Sr6PdNi in P-31c, neutral Ni-on-Pd antisite, 32-atom cell by GGA-PBEsol (remark: doubtful) -> net spin magnetisation per cell 0.449 Bohr magnetons, highest spin moment of any atom 0.008 Bohr magnetons
Sc₂Zr₂Fe₂SiGe₃ in #8 by MACE-MPA-0 (machine-learned potential) -> volume per atom 16.8 Å^3/atom
Rb₆Zr₃S₂F₁₆ in #1, far configuration by r²SCAN (remark: doubtful: it includes the strain energy of another functional's geometry) -> pair interaction energy E_int (negative values indicate attraction) -2.833 eV
BaTl₂S₂ in #166 by r2SCAN+rVV10 -> unit cell dimension a 4.388 Å, c 27.78 Å, mass per unit volume 6.563 g/cm^3, average nearest-neighbor distance 3.012 Å, average nearest-neighbor distance around Ba (CN = 6) 3.137 Å